crystal, case, functional, remark, result
an O vacancy with added H and F near the interface of amorphous SiO2 on amorphous InGaZnO4, 6.4 Å into the amorphous InGaZnO4 from interface 1, HISS, one site in one model; a nearby site is lower; a lower state of another sort isn't counted; a lower structure may be missing; not checked against measurements, "ΔE of passivation exchanging atoms with molecular H2 and F2 (negative means exothermic), E_F = midgap of amorphous InGaZnO4 -5.49 eV; HF-based passivation reaction energy (negative if exothermic), Fermi energy at mid-gap of amorphous InGaZnO4 -2.45 eV"
initially unterminated α-Al2O3(0001) carrying O-to-2 F replacements at 2.9 per nm², "recoil ejection of F from the surface, T = 0 K, cell area A = 1.37 nm², E_recoil = 10.07 eV, outward and ⊥ surface, F bound to 2 substrate Al atoms, height −0.32 Å relative to the topmost atom, single trajectory", r2SCAN molecular dynamics, the fragment may still share charge with the slab where its flight was stopped, normal translational energy E_n of F at time 5.44 fs 8.82 eV; normal translational energy E_n of F at time 11.45 fs 6.79 eV; normal translational energy E_n of F at time 17.13 fs 5.33 eV; normal translational energy E_n of F at time 24.88 fs 4.02 eV; normal translational energy E_n of F at time 33.71 fs 3.13 eV; normal translational energy E_n of F at time 41.86 fs 2.62 eV
"hydroxylated monoclinic HfO2(-111), with 2.3 terminal OH and 2.3 bridging OH per nm²", "band of the Ru-C stretch of CH bonded to two C and Ru (2 modes per cell) at the reacting site after the step O-H* + Ru(EtCp)(dmpd) → O-Ru(EtCp)* + Hdmpd (dmpd = 2,4-dimethylpentadienyl), 1.3 nm² cell", PBEsol, not checked against measurements; the product may have lower forms, per-cell infrared absorption intensity for light polarized normal to the surface 0.9 km/mol
amorphous Si3N4 terminated with 4.3 F and 4.3 NH per nm², "O atom (bonded to N of the surface) of reacted O3 (split into O (on N) and O2 (on Si)), coverage 0.86 × 10¹⁴ cm⁻²", r2SCAN on r2SCAN+rVV10 geometries, "one small patch, and a learned potential made the glass; the surface is metastable, as it has a lower form; other products may be lower; less sure, as electrons probably drifted into a level that the hole pulls down", "Bader charge on core-ionised O, counting the hole's positive charge -0.27 e; adsorbate Bader electron gain in the core-hole state (overstates charge transfer) 0.56"
Si2Cl6* → 2 SiCl3* step on the Si-terminated NiSi2(111) surface at a precoverage of 5.2 CH2CHCH2 per nm², 1.15 nm² surface supercell, r2SCAN+rVV10//rev-vdW-DF2, "the same calculation in rev-vdW-DF2 missed its lab check on clean surfaces' barriers; the surface itself rearranges; the layer has a lower arrangement that the search missed; the barrier may be too high, as the path starts above the reactants' lowest state; the layer rearranges into a higher form than its reference, and a lower one may exist; the search may have missed a lower arrangement of the layer; the barrier may be too low, as DFT didn't follow the whole path", "E_TS − E_IS, with the adsorbed reactant as initial state 6.64 eV"
fluorine-terminated anatase TiO2(101) with 5.2 terminal and 5.2 bridging F atoms per square nanometre, "O atom (bonded to H and C, and to Ti of the surface; donating an H bond to F) of intact adsorbed acetylacetone (enol), coverage 0.86 × 10¹⁴ cm⁻²", r2SCAN+rVV10, a bond of the surface opens, bonded O–H distance 1.00 Å; bonded O–C distance 1.33 Å; interatomic distance of the O-Ti bond (adsorbate to substrate) 2.35 Å; hydrogen-bond distance from the donated H to the F acceptor 1.56 Å; vertical position with respect to the top non-H surface atom prior to adsorption 0.7 Å
gaseous ZrCp(OH), name: (cyclopentadienyl)(hydroxo)zirconium, binary-encounter-Bethe (BEB) theory on G0W0 levels//ωB97X-D3(BJ), not checked against measurements, σ_max (total electron-impact ionization) 20.6 Å²; electron energy at the ionization cross section maximum 68 eV
"dissociation of adsorbed Si2Cl6 into adsorbed SiCl2SiCl3 and Cl on the F-covered, Si-terminated Mo3Si(110) surface (14.8 F nm⁻²)", 1.35 nm² surface supercell, rev-vdW-DF2, "the layer has a lower arrangement that the search missed; the surface itself rearranges; counts from the reactant's rearranged layer; the top may be too high, as its layer is in a higher form than the reactant's; may include a further rebuilding of the surface; a lower path may have been missed", "Si-Cl separation at the saddle point for the dissociating bond 2.59 Å; ν_imag of the transition state (magnitude, slab frozen) 75 cm^-1; net atomic Bader charges summed over the adsorbate in the transition state -0.15 e; E_ZPE(TS) − E_ZPE(IS) -0.02 eV"
"missing O atom with 2 F atoms added, near the boundary of amorphous Hf0.5Zr0.5O2 on amorphous SiO2", "a-Hf0.5Zr0.5O2 side of interface 1, d = 1.2 Å", HSE06, one site in one model; includes a wider rearrangement of the stack; not checked against measurements, "energy released on binding 2 free F atoms at constant charge 0 11.97 eV; binding energy against dissociation into 2 free F atoms (positive = bound), at E_F = E_C of amorphous Hf0.5Zr0.5O2 11.97 eV"
WO3 with an amorphous structure, "reaction W-O + HBr → W-Br + H-O of one molecule with one W-O bond, averaged over 2 representative bonds", PBE0-D3(BJ) on r2SCAN+rVV10 geometries, "the same calculation in r2SCAN+rVV10 missed its lab check on reaction energies; a learned potential made the glass; its cells are open ones, with large voids; the search is unsure in glasses with a metal; many such bonds gave no path; at some sites the attacked bond doesn't fully break", "ΔE_rxn (vs. free molecule + empty glass, negative = favourable) -0.17 eV"
gas-phase ligand exchange ScCl3 + Si(CH3)3(N(CH3)2) → Sc(N(CH3)2)Cl2 + SiCl(CH3)3, -, transition-state theory with Eckart tunneling on r2SCAN-D4//ωB97X-D3(BJ), "not checked against measurements; overstated, as the saddle lies below the reactants; the pair may be trapped as a complex", log₁₀ of the rate coefficient in cm³ molecule⁻¹ s⁻¹ at 100 °C in the high-pressure limit -17.7; log₁₀ of the rate coefficient in cm³ molecule⁻¹ s⁻¹ at 200 °C in the high-pressure limit -17.4; log₁₀ of the rate coefficient in cm³ molecule⁻¹ s⁻¹ at 300 °C in the high-pressure limit -17.2; log₁₀ of the rate coefficient in cm³ molecule⁻¹ s⁻¹ at 400 °C in the high-pressure limit -17.0
single V atom adsorbed on a free-standing 1H-MoS2 monolayer containing one substitutional Re at one Mo site, -, r2SCAN+rVV10, this method missed its lab check, "penetration transition-state energy vs. free atom -1.43 eV; relative energy of the pass-through transition state (zero: V atom in its bulk) 3.48 eV; saddle-point energy for permeation through the sheet, relative to an adatom on the pristine sheet 1.01 eV"
"In-Ga-Zn oxide (amorphous, 1:1:2 metal atomic ratio)", "O atom (bonded to 2 In and 1 Ga; to 1 In and 2 Ga without the defect; 3.15 Å from the defect) at an O vacancy (charge 0; the missing O was bonded to 1 In and 2 Zn; nearest metals Zn at 1.9 Å, Zn at 2.0 Å, Ga at 2.7 Å, In at 2.7 Å and Zn at 3.5 Å)", r2SCAN, not checked against measurements; a learned potential made the glass; with the core hole its sign may differ, "O 1s binding energy shift in the initial-state approximation, relative to the O mean in the pristine film -0.07 eV; initial-state oxygen 1s core-electron binding energy minus that of the same atom without the defect -0.52 eV"
α-cristobalite SiO2(101) with 4.9 single silanols per nm², "band of the rock of CH3 bonded to C (mixed with the C-C stretch of CH3 bonded to C; the 3rd highest in wavenumber of 3 such; 2 modes per cell) at the reacting site after the step O-SiMe3* + AlMe2(OiPr) → O-AlMe(OiPr)* + SiMe4 (earlier: SiMe3(NMe2) binds at O-H and loses NMe2 as HNMe2), 1.6 nm² cell", PBEsol, not checked against measurements; the product may have lower forms, per-cell infrared absorption intensity for light polarized normal to the surface 0.4 km/mol
"In-Ga-Zn oxide (amorphous, 1:3:2 metal atomic ratio)", "O atom (bonded to 1 In, 2 Ga and 1 Zn; 3.26 Å from the defect) at an O vacancy holding one H (charge +1; as H on metal; the missing O was bonded to 2 In, 1 Ga and 1 Zn; nearest metals In at 2.0 Å, Zn at 2.1 Å, In at 2.4 Å, Ga at 3.0 Å and Ga at 3.3 Å)", HSE06 on r2SCAN geometries, "such values missed their lab check; a learned potential made the glass; the sign means little, as η is near 1", ¹⁷O quadrupole coupling constant (C_Q) -2.56 MHz
CH3OH* → CH2OH* + H* step on the (0001) facet of Ru precovered with 0.6 p-cymene per nm², "1.59 nm² cell, cymene: p-cymene", optB88-vdW//rev-vdW-DF2, the same calculation in rev-vdW-DF2 missed its lab check on clean surfaces' barriers, "E_TS − E_IS, with the adsorbed reactant as initial state 0.79 eV; E_a of the reverse step, with the products adsorbed apart as the reference 0.87 eV"